Computed values

zinc-blende InSb / GGA-PBEsol / unit cell dimension a 6.520 Å / density 5.670 g cm⁻³ / mean nearest-neighbour distance 2.823 Å / shortest In–X distance (X any atom) 2.823 Å [experiment: a = 6.479 Å (cubic), density 5.78 g/cm³ (300 K)]
Sr3Ru2O7 [I4/mmm], -3% uniaxial strain along [110] / GGA-PBEsol / unit cell dimension a 3.836 Å / lattice constant c 20.74 Å / density 6.281 g cm⁻³ / mean nearest-neighbour distance 2.096 Å / shortest O–neighbor distance in the first coordination shell 1.918 Å / first-shell O bond distance (max.) 2.048 Å [experiment: unstrained Sr3Ru2O7 (I4/mmm): a = 3.88, c = 20.68 Å]
HfTiO4 [Pmn21], +3% uniaxial strain along [010] / GGA-PBEsol / unit cell dimension a 3.893 Å / lattice parameter b 6.394 Å / lattice constant c 8.956 Å / density 4.325 g cm⁻³ / mean nearest-neighbour distance 1.887 Å / shortest Hf–neighbor distance in the first coordination shell 1.956 Å [experiment: unstrained HfTiO4 (Pbcn): density 7.21 g/cm³]
WTaSe2Te2 [P3m1, trigonal] / rev-vdW-DF2 / unit cell dimension a 3.490 Å / lattice constant c 13.47 Å / density 9.093 g cm⁻³ / mean nearest-neighbour distance 2.644 Å / shortest Se–neighbor distance in the first coordination shell 2.575 Å / first-shell Se bond distance (max.) 2.593 Å
rock-salt VC, under 10 GPa / GGA-PBEsol / unit cell dimension a 4.076 Å / density 6.173 g cm⁻³ / mean nearest-neighbour distance 2.038 Å / shortest C–neighbor distance in the first coordination shell 2.038 Å / first-shell C bond distance (max.) 2.038 Å / ΔV/V -2.855 % [experiment: VC (NaCl type, Fm-3m) at ambient pressure: a = 4.182 Å; VC (cubic, Fm-3m) at ambient pressure: density 5.71 g/cm³]
PbSi4C7 [P-6, hexagonal], uniaxial strain ε = +1.5% along [1-100] / PBE+D3(BJ) / unit cell dimension a 5.397 Å / lattice constant c 6.532 Å / density 4.109 g cm⁻³ / mean nearest-neighbour distance 1.704 Å / shortest C–neighbor distance in the first coordination shell 1.439 Å / first-shell C bond distance (max.) 1.811 Å
WTi2ReS8 (tungsten titanium rhenium sulfide) [P-6m2, hexagonal], -0.8% biaxial strain parallel to (0001) / PBE+D3(BJ) / unit cell dimension a 3.207 Å / lattice constant c 23.45 Å / density 5.741 g cm⁻³ / mean nearest-neighbour distance 2.401 Å / shortest Ti–neighbor distance in the first coordination shell 2.392 Å / first-shell Ti bond distance (max.) 2.411 Å
AlTaSe2Te2, nanosheet / GGA-PBEsol / unit cell dimension a 3.396 Å / lattice parameter b 6.752 Å / mean nearest-neighbour distance 2.610 Å / separation of the outermost nuclei along the surface normal 3.429 Å / shortest Te–neighbor distance in the first coordination shell 2.798 Å / first-shell Te bond distance (max.) 2.877 Å
Ti3Ta5C4 (titanium tantalum carbide) [P3m1, trigonal], -2% biaxial strain parallel to (0001) / r2SCAN meta-GGA / unit cell dimension a 3.009 Å / lattice constant c 19.98 Å / density 11.62 g cm⁻³ / mean nearest-neighbour distance 2.276 Å / shortest Ta–neighbor distance in the first coordination shell 2.140 Å / first-shell Ta bond distance (max.) 3.023 Å
Cd4Mn2Se3Te3 [Pm, monoclinic] / GGA-PBE / unit cell dimension a 7.748 Å / lattice parameter b 4.480 Å / lattice constant c 10.89 Å / density 5.182 g cm⁻³ / mean nearest-neighbour distance 2.678 Å / β (conventional cell) 90.11 degrees
CsOs2O6 (cesium osmium oxide) [Fd-3m, cubic], under 9 GPa / r2SCAN meta-GGA / unit cell dimension a 9.969 Å / density 8.171 g cm⁻³ / mean nearest-neighbour distance 2.016 Å / shortest Os–neighbor distance in the first coordination shell 1.884 Å / first-shell Os bond distance (max.) 1.884 Å / ΔV/V -5.272 % [experiment: CsOs2O6 (β-pyrochlore, Fd-3m) at ambient pressure: a = 10.149 Å]
Sr2VP2O9 [Cc] / PBE+U / unit cell dimension a 7.446 Å / lattice parameter b 16.01 Å / lattice constant c 6.843 Å / β (conventional cell) 120.9 degrees
PrP [Fm-3m] / GGA-PBE / unit cell dimension a 5.858 Å / density 5.681 g cm⁻³ / mean nearest-neighbour distance 2.929 Å [experiment: a = 5.872 Å (NaCl type), density 5.72 g/cm³]
KLiTa2O6 (potassium lithium tantalum oxide) [R3, rhombohedral], -1.2% biaxial strain parallel to (0001) / GGA-PBE / unit cell dimension a 5.566 Å / lattice constant c 14.13 Å / density 6.622 g cm⁻³ / mean nearest-neighbour distance 2.019 Å / shortest K–neighbor distance in the first coordination shell 2.677 Å / first-shell K bond distance (max.) 2.963 Å
Ru-Pt compound Ru3Pt [Pmm2, orthorhombic] / r2SCAN meta-GGA / unit cell dimension a 2.734 Å / lattice parameter b 4.328 Å / lattice constant c 4.726 Å / density 14.80 g cm⁻³ / mean nearest-neighbour distance 2.666 Å
CoNiGeSi [Pm, monoclinic], uniaxial strain ε = -0.8% along [100] / GGA-PBE / unit cell dimension a 5.235 Å / lattice parameter b 3.317 Å / lattice constant c 5.872 Å / density 7.111 g cm⁻³ / mean nearest-neighbour distance 2.307 Å / shortest Si–neighbor distance in the first coordination shell 2.272 Å
ordered NiAs0.5Sb0.5 [P-6m2, hexagonal] / GGA-PBE / unit cell dimension a 3.815 Å / lattice constant c 5.113 Å / density 8.091 g cm⁻³ / mean nearest-neighbour distance 2.494 Å / shortest As–neighbor distance in the first coordination shell 2.518 Å / first-shell As bond distance (max.) 2.518 Å
CuCrAsI [R3m], +1% biaxial strain in the (0001) plane / GGA-PBE / unit cell dimension a 3.949 Å / lattice constant c 20.51 Å / density 5.708 g cm⁻³ / mean nearest-neighbour distance 2.455 Å / shortest I–neighbor distance in the first coordination shell 2.683 Å / first-shell I bond distance (max.) 2.683 Å
Ca4V2O7 [Cmce] / PBE+U / unit cell dimension a 13.09 Å / lattice parameter b 5.315 Å / lattice constant c 9.809 Å
ordered Sc0.8Al0.2N [R-3m, rhombohedral], -1.2% biaxial strain parallel to (0001) / GGA-PBEsol / unit cell dimension a 3.071 Å / lattice constant c 38.09 Å / density 4.433 g cm⁻³ / mean nearest-neighbour distance 2.171 Å / shortest Sc–neighbor distance in the first coordination shell 2.200 Å / first-shell Sc bond distance (max.) 2.203 Å
ordered Hf0.5Zr0.5O2 [Pmmn, orthorhombic], uniaxial strain ε = -1.6% along [100] / GGA-PBEsol / unit cell dimension a 3.512 Å / lattice parameter b 3.604 Å / lattice constant c 10.32 Å / density 8.482 g cm⁻³ / mean nearest-neighbour distance 2.060 Å / shortest Zr–neighbor distance in the first coordination shell 2.058 Å
MgZnTe2 [R3m] / GGA-PBEsol / unit cell dimension a 4.406 Å / lattice constant c 21.84 Å / density 4.679 g cm⁻³ / mean nearest-neighbour distance 2.671 Å / shortest Zn–neighbor distance in the first coordination shell 2.632 Å / first-shell Zn bond distance (max.) 2.674 Å
BaPb2Sn3O9 [P4/mmm], +3% uniaxial strain along [110] / GGA-PBEsol / unit cell dimension a 4.137 Å / lattice constant c 12.19 Å / density 8.376 g cm⁻³ / mean nearest-neighbour distance 2.211 Å / shortest O–neighbor distance in the first coordination shell 2.019 Å / first-shell O bond distance (max.) 2.069 Å
MnFeNi2 [I-4m2] / GGA-PBEsol (remark: not the ground state) / unit cell dimension a 3.473 Å / lattice constant c 6.806 Å / density 9.229 g cm⁻³ / mean nearest-neighbour distance 2.431 Å / shortest Mn–neighbor distance in the first coordination shell 2.431 Å / first-shell Mn bond distance (max.) 2.456 Å